Q: What does r2SCAN+rVV10 + harmonic transition-state theory on rescaled rev-vdW-DF2 geometries and vibrations give for O diffusion into the Al-terminated NiAl(100) surface (1.5 O atoms per nm², from the lowest-energy adsorption site to the lowest-energy subsurface site at depth ≤ 2.15 Å) (remark: not checked against measurements; run without spin, though it may be magnetic)?
A: The log₁₀ k (T = 200 °C, k in s⁻¹) is -24.9, the log₁₀ k (T = 300 °C, k in s⁻¹) is -18.3 and the log₁₀ k (T = 400 °C, k in s⁻¹) is -13.7.

Task: estimate the r2SCAN with half a core hole result for the O atom (of those within 4 Å) whose 1s level changes most at an O vacancy (charge +2) in glassy Ga2O3 (remark: such values missed their lab check; a learned potential made the glass; some sites aren't minima in HSE06; some sites include a lasting rearrangement of the glass).
Answer: mean O K-edge absorption onset over 39 sites (cross-section threshold 0.25 Mb, 1 eV broadening, calibrated to the measured ZnO peak) 532.68 eV, O K-edge XANES onset energy (minimum across 39 sites, 0.25 Mb cross-section criterion, 1 eV broadening, energy scale aligned with the measured ZnO peak) 530.69 eV, onset energy E_onset of the O K absorption edge at 0.25 Mb (largest of 39 site values, 1 eV broadening, calibrated against the measured ZnO peak) 533.62 eV, 1σ spread in the O K-edge onset energy across 39 sites 0.57 eV, arithmetic mean of the oxygen K-edge onsets of the 34 sites whose bonding environment is 3 Ga (defined at 0.25 Mb, 1 eV spectral broadening, energy axis calibrated with the measured ZnO peak) 532.81 eV and arithmetic mean of the oxygen K-edge onsets of the 3 sites whose bonding environment is 4 Ga (defined at 0.25 Mb, 1 eV spectral broadening, energy axis calibrated with the measured ZnO peak) 532.36 eV

Task: estimate the RPBE + transition-state theory with a kT/h prefactor result for an N(Al)3 dangling-bond defect near the Al0.25Ga0.75N(0001)/Al2O3 interface (1.1 Å into the Al0.25Ga0.75N from interface 2, the N face, (000-1), of Al0.25Ga0.75N against Al2O3, total charge 0, reaction: N-H + H′2 → N-H′ + HH′) (remark: one path at one site in one model; not checked against measurements).
Answer: lg(kf/s⁻¹), ZPE-corrected, at 125 °C -9.0, lg(kf/s⁻¹), ZPE-corrected, at 400 °C 0.2, log10(k_rev/s⁻¹) with zero-point energy correction at 125 °C -9.0 and log10(k_rev/s⁻¹) with zero-point energy correction at 400 °C 0.2

Task: estimate the harmonic transition-state theory on optB88-vdW//rev-vdW-DF2 result for the reaction IrCp(CO)2* → Ir(CO)2* + (Cp)* on Ir(211) precovered with 7.7 NH per nm² (in-plane cell area 1.82 nm²) (remark: the same calculation in rev-vdW-DF2 missed its lab check on clean surfaces' barriers; the barrier may be too high, as the path starts above the reactants' lowest state; may be too fast, as any rise to the separated fragments isn't counted).
Answer: 200 °C forward rate constant, log10(k/s⁻¹) 8.0, 300 °C forward rate constant, log10(k/s⁻¹) 9.0, 400 °C forward rate constant, log10(k/s⁻¹) 9.7 and log10 of the reactive sticking coefficient at 300 °C, neglecting site blocking by the layer 0.0

Q: What does B2GP-PLYP-D3(BJ)//ωB97X-D3(BJ) give for the gas-phase dissociative electron attachment e⁻ + Co(CO)2(NO)(SMe2) → Co(CO)2(SMe2)⁻ + NO (remark: not checked against measurements; the double hybrid and the other functionals disagree)?
A: The 0 K thermochemical limit for the reaction is -2.47 eV.

Task: estimate the HSE06 result for the fluorine–fluorine complex (F_{O}–F_{O}) in cubic magnesium oxide (Fm-3m) (charge +1, spin 1/2, about D2h symmetry, nucleus: F with 4 Mg at 2.03 to 2.19 Å, part of the defect, 2.4 Å from the atom with the most spin, mean of 2 alike) (remark: this charge is never the stable one; in a test radical the isotropic part was over 25% off the all-electron value).
Answer: isotropic ¹⁹F hyperfine coupling constant 1583 MHz and ¹⁹F axial hyperfine parameter (A∥ − a_iso)/2 49.0 MHz

Q: What does HSE06 give for an Al atom on the Si site of a Si dangling bond backed by three N, near the interface of Si3N4 on the polar faces of GaN (Si3N4/GaN interface #2 (N-polar, (000-1)), 1.0 Å on the amorphous Si3N4 side) (remark: one site in one model; a hybrid's energy for a metal is a doubtful reference; not checked against measurements)?
A: The passivation reaction energy (negative if exothermic) exchanging atoms with fcc Al and Si (Fermi level at mid-gap of GaN) is -0.48 eV.

Task: estimate the G0W0@ωB97X-D3(BJ)//ωB97X-D3(BJ) result for gaseous Mo(vtms)(CO)5 (name: pentacarbonyl(vinyltrimethylsilane)molybdenum) (remark: not checked against measurements).
Answer: ionization energy of occupied level 1, counted from the highest, degenerate levels grouped 7.7 eV, ionization energy of occupied level 2, counted from the highest, degenerate levels grouped 8.0 eV, ionization energy of occupied level 3, counted from the highest, degenerate levels grouped 10.5 eV, ionization energy of occupied level 4, counted from the highest, degenerate levels grouped 11.1 eV, ionization energy of occupied level 5, counted from the highest, degenerate levels grouped 11.4 eV and ionization energy of occupied level 6, counted from the highest, degenerate levels grouped 13.6 eV

Q: What does PBEsol give for the band of the symmetric Mo-Si stretch of SiH bonded to four Mo (one mode per cell) at the reacting site after the step SiH3* → SiH2* + H* (earlier: SiH4 dissociates at its bond to H) on pristine Mo(110) slab (in-plane cell area of 1.1 nm²) (remark: such values missed their lab check in r2SCAN+rVV10; the product may have lower forms)?
A: The harmonic wavenumber is 377 cm^-1.

Task: estimate the HISS result for a Si vacancy near the interface of Al2O3 on Si(001) (0.4 Å into the Si from interface 2, the lower (001) face of Si against Al2O3, at a site bonded to 2 O + 2 Si) (remark: one site in one model; includes a wider rearrangement of the stack; not converged with the cell's size; the same calculation in HSE06 missed its lab check).
Answer: U_eff (q = -1) 0.54 eV

Task: estimate the HSE06 on r2SCAN geometries result for S_As at the Al core of the 90° Shockley partial dislocation in cubic aluminum arsenide (F-43m) (Burgers vector 1/6⟨112⟩, line along ⟨110⟩, glide plane (111), core structure: glide set, with the double-period reconstruction, one defect per 16.1 Å of line) (remark: not checked against measurements).
Answer: equilibrium charge state q at the dislocation core for EF = E_VBM + Eg/2 1 e and most stable charge state in the bulk with the Fermi level at mid-gap 1 e

Q: What does PBEsol give for Ni at the Σ13 (320)[001] symmetric tilt grain boundary in fcc Cu (area per solute atom of 0.69 nm²) (remark: the same calculation in r2SCAN missed its lab check)?
A: The segregation energy at the most stable site, relative to a substitutional site in bulk Cu (negative = favorable segregation) is 0.00 eV.

Task: estimate the r2SCAN result for an O atom (bonded to 2 In and 2 Zn; 2.71 Å from the defect) at an O vacancy with one H 3.6 Å away (charge -1; as H on metal; the missing O was bonded to 1 In and 3 Zn; the metals nearest to the vacant site are In at 2.0 Å, Zn at 2.1 Å, In at 2.4 Å, In at 2.6 Å and Zn at 3.1 Å) in amorphous In-Zn-O with In:Zn = 1:1 (remark: not checked against measurements; a learned potential made the glass; it may ionize in a larger cell; metals trap two of the electrons, and in HSE06 such forms are almost never as stable as charge +1; without the cell's charged background, about 0.2 eV higher per unit of positive charge; with the core hole its sign may differ).
Answer: O 1s BE shift (initial state only) vs. mean O BE of the defect-free film 0.05 eV and initial-state oxygen 1s core-electron binding energy minus that of the same atom without the defect -0.08 eV

Q: What does harmonic transition-state theory on r2SCAN+rVV10//rev-vdW-DF2 give for the reaction Ti(N(CH3)2)2Cl2* + SiH3* → Ti(N(CH3)2)2Cl* + SiH3Cl* on Si/Ti-terminated C54-TiSi2(131) (axes a < b < c) (remark: the same calculation in rev-vdW-DF2 missed its lab check on barriers)?
A: The common logarithm of the rate constant of the forward reaction in s⁻¹ per site, at 200 °C and unit coverages is -1.8, the common logarithm of the rate constant of the forward reaction in s⁻¹ per site, at 300 °C and unit coverages is 1.1, the common logarithm of the rate constant of the forward reaction in s⁻¹ per site, at 400 °C and unit coverages is 3.2 and the log10(k_rev/s⁻¹) at 300 °C, per site at unit coverages is 2.6.

Q: What does transition-state theory on rev-vdW-DF2//r2SCAN+rVV10 give for the reaction Sn-O-H* + LaCp3 → Sn-O-La(C5H5)2* + CpH (next cycle's ligand exchange; following O-H* + SnCl4 → O-SnCl3* + HCl and then O-SnCl3* + H2O → O-SnCl2(OH)* + HCl and then O-SnCl2(OH)* + H2O → O-SnCl(OH)2* + HCl and then O-SnCl(OH)2* + H2O → O-Sn(OH)3* + HCl; the grafted Sn is bonded to one O and one OH of the surface) on α-cristobalite SiO2(101) with a single-silanol surface concentration of 4.9 × 10¹⁴ cm⁻² (in-plane supercell area of 1.63 nm²) (remark: r2SCAN+rVV10 missed its lab check on barriers; the products lie above the transition state; the starting surface has a lower form)?
A: The log10(kf/s⁻¹) at 100 °C starting from the adsorbed pre-reaction complex is 4.8, the log10(kf/s⁻¹) at 200 °C starting from the adsorbed pre-reaction complex is 6.4, the log10(kf/s⁻¹) at 300 °C starting from the adsorbed pre-reaction complex is 7.5 and the log10(kf/s⁻¹) at 400 °C starting from the adsorbed pre-reaction complex is 8.2.

Q: What does LAK with a full core hole on r2SCAN geometries give for an O atom (neighbours Zn at 1.96 Å (which has 4 O), Zn at 2.05 Å (4 O), In at 2.22 Å (6 O), In at 2.24 Å (5 O)) in amorphous In-Zn-O with In:Zn = 1:2 (pristine, quenched model 1, 1 eV broadening, energies calibrated against the measured ZnO peak) (remark: not checked against measurements; a learned potential made the glass)?
A: The absolute height of the 1st of 2 peaks in the oxygen K-edge absorption spectrum is 0.80 Mb and the σ_peak (O K-edge, 2nd of 2 peaks) is 0.85 Mb.

Task: estimate the harmonic transition-state theory on optB88-vdW//rev-vdW-DF2 result for the reaction Co(tmeda)Cl2* → Co(CH3N(CH2)CH2CH2N(CH3)CH3)Cl2* + H* on Si-terminated CoSi2(111) precovered with 8.1 Cl per nm² (1.49 nm² cell, tmeda: tetramethylethylenediamine) (remark: the same calculation in rev-vdW-DF2 missed its lab check on clean surfaces' barriers; the barrier may be far too high, as the path may not begin at the reactant's lowest pose; the surface itself rearranges; may be too fast, as any rise to the separated fragments isn't counted).
Answer: log10 of the reactive sticking coefficient at 300 °C, neglecting site blocking by the layer -18.0

Q: What does PBEsol give for Ti incorporated on an interfacial Al lattice site in a commensurate Al3Sc(111)/Ru(0001) heterostructure (0.87 nm² of interface per solute atom, supercell with 3:13 surface cells, rotation angle 16.1°, in-plane strains in Ru of 2.7% and 2.7%) (remark: the same calculation in r2SCAN missed its lab check; an idealized interface, with no sites tried inside the Ru; the conductor would break within itself first)?
A: The solute-induced change in the work of separation per solute atom in the Rice-Wang model, solute on the Al3Sc side after fracture (negative = embrittling) is 0.62 eV.

Q: What does r2SCAN give for Te on Ge's site in diamond-cubic Ge (Fd-3m) (neutral)?
A: The Te-Ge bond length (4 nearest Ge atoms) is 2.73 Å.

Q: What does HSE06 on r2SCAN geometries give for an O atom (bonded to 2 Ga and 1 Zn; 2.92 Å from the defect) at interstitial H (charge +1; as a hydroxyl; nearest metals Ga at 2.4 Å, Ga at 2.4 Å, Ga at 2.5 Å, Ga at 2.9 Å and Zn at 3.1 Å) in amorphous Ga-Zn-O with Ga:Zn = 5:1 (remark: such values missed their lab check; a learned potential made the glass)?
A: The NQCC C_Q for ¹⁷O is 5.70 MHz.

Q: What does r2SCAN+rVV10 give for a gain peak (mostly the bend of NH bonded to two Si) in the infrared difference spectrum (after less before, reacting groups only, field normal to the surface, 20 cm-1 line width) of the step O-H* + HfCl4 → O-HfCl3* + HCl on β-Si3N4(0001) with 6.0 OH/nm² and 6.0 NH/nm² (in-plane cell area of 1.5 nm²) (remark: not checked against measurements; the product may have lower forms)?
A: The height-matched single-line IR intensity gained per simulation cell is 13 km/mol.

Task: estimate the rev-vdW-DF2 result for an ordered monolayer of the thiol C4H10S (R-SH → RS* + ½ H2, R = butyl) on bare Al(111) (4.15 molecules per nm², 2 per cell) (remark: not checked against measurements).
Answer: surface work function prior to functionalisation 4.23 eV

Q: What does optB86b-vdW on r2SCAN geometries give for dissolved Be in Nb2N (P-31m) (rich limits set by the pure elements or spontaneous vacancies, ignoring other compounds) (remark: the same calculation in r2SCAN missed its lab check)?
A: The Nb-rich equilibrium activation enthalpy of diffusion via V_Nb, with its most stable site as the zero of energy is 6.67 eV and the activation energy for Nb-vacancy-mediated diffusion at equilibrium under N-rich conditions, referenced to the most stable site is 3.73 eV.

Task: estimate the r2SCAN ΔSCF on r2SCAN+rVV10 geometries result for an O atom (bonded to H and O, and to Ga of the surface) of intact adsorbed H2O2 on clean In0.5Ga0.5As(110) slab (adsorption density 0.69 nm⁻²) (remark: its lab check passed, but had no case like this; the alloy is an ordered stand-in; at best metastable, as a reacted form is lower; less sure, as electrons probably drifted into a level that the hole pulls down).
Answer: O 1s core-level binding energy (CLBE, from the surface's pre-adsorption vacuum level, aligned to one measured peak) 538.64 eV

Task: estimate the HSE06 on r2SCAN geometries result for a Zn atom (bonded to 5 O; 3.24 Å from the defect) at interstitial H (charge -1; as a hydroxyl; nearest metals Ga at 2.4 Å, Zn at 2.5 Å, Ga at 2.8 Å, In at 2.8 Å and Zn at 3.0 Å) in amorphous In-Ga-Zn oxide (In:Ga:Zn = 1:4:1) (remark: such values missed their lab check; a learned potential made the glass; metals trap two of the electrons, and in HSE06 such forms are almost never as stable as charge +1).
Answer: nuclear quadrupole coupling constant C_Q of ⁶⁷Zn 27.8 MHz

Q: What does r2SCAN give for an O atom (bonded to 3 Ga; 3.23 Å from the defect) at an O vacancy (charge 0; the missing O was bonded to 2 Ga and 1 Zn; nearest metals Zn at 1.6 Å, Ga at 1.7 Å, Ga at 2.3 Å, Ga at 2.8 Å and Zn at 3.7 Å) in amorphous multicomponent oxide with In, Ga and Zn cations in a mole ratio of 1:2:1 (remark: such values missed their lab check; a learned potential made the glass)?
A: The NQCC C_Q for ¹⁷O is 3.70 MHz and the EFG asymmetry parameter η is 0.42.

Task: estimate the HSE06 on r2SCAN geometries result for an O atom (bonded to 3 Ga; 2.67 Å from the defect) at interstitial H (charge -1; as H on metal; nearest metals Zn at 1.6 Å, Ga at 1.7 Å, Ga at 3.1 Å, Zn at 3.2 Å and Zn at 3.4 Å) in amorphous Ga-Zn-O with Ga:Zn = 1:5 (remark: such values missed their lab check; a learned potential made the glass; usually not the lowest form at this charge).
Answer: NQCC C_Q for ¹⁷O 5.12 MHz

Task: estimate the PBEsol on HSE06 geometries result for the aluminum–tungsten complex (Al_{Zr}–W_{Hf}) in ordered Hf0.5Zr0.5O2 (Pc) (polar orthorhombic phase, Hf and Zr in alternate (001) planes, charge -3, spin 1, about C1 symmetry, nucleus: Zr with 7 O at 2.06 to 2.45 Å and 1 W at 2.77 Å, 2.77 Å from the atom with the most spin).
Answer: net spin within the atom's Voronoi cell -0.022 electrons

Q: What does harmonic transition-state theory on rev-vdW-DF2 give for the reaction Co(acac)3* → Co(CH3C(O)CHC(CH2)O)(acac)2* + H* on Co/Si-terminated CoSi(100) precovered with 3.8 I per nm² (1.56 nm² cell, acac: acetylacetonate) (remark: this method missed its lab check on clean surfaces' barriers; the search may have missed a lower arrangement of the layer; any barrier to entering the layer is left out; may be too fast, as any rise to the separated fragments isn't counted)?
A: The log10 of the reactive sticking coefficient at 300 °C, neglecting site blocking by the layer is -7.3.

Q: What does harmonic transition-state theory on optB88-vdW//rev-vdW-DF2 give for the reaction Si3H8* → SiH3SiH2SiH2* + H* on Ni/Si-terminated NiSi(111) precovered with 1.9 acac per nm² (1.54 nm² cell, acac: acetylacetonate) (remark: the same calculation in rev-vdW-DF2 missed its lab check on clean surfaces' barriers; an adsorbed state may be short-lived)?
A: The 200 °C forward rate constant, log10(k/s⁻¹) is 8.7, the 300 °C forward rate constant, log10(k/s⁻¹) is 9.4 and the 400 °C forward rate constant, log10(k/s⁻¹) is 9.9.

Q: What does rev-vdW-DF2 give for gaseous Ho(O2CtBu)3 (from the crystal with space group P63/m, an ordered model of a disordered crystal)?
A: The electric dipole moment is 0.32 D and the lowest harmonic vibrational frequency is 6 cm^-1.

Task: estimate the r2SCAN result for an O atom (bonded to 3 In; 2.82 Å from the defect) at interstitial H (charge -1; as a hydroxyl; nearest metals In at 2.5 Å, In at 2.5 Å, In at 2.6 Å, In at 2.8 Å and In at 3.2 Å) in amorphous In-Ga oxide (In:Ga = 3:1) (remark: such values missed their lab check; a learned potential made the glass; metals trap two of the electrons, and in HSE06 such forms are almost never as stable as charge +1; includes a lasting rearrangement of the glass).
Answer: NQCC C_Q for ¹⁷O 4.27 MHz and EFG asymmetry parameter η 0.49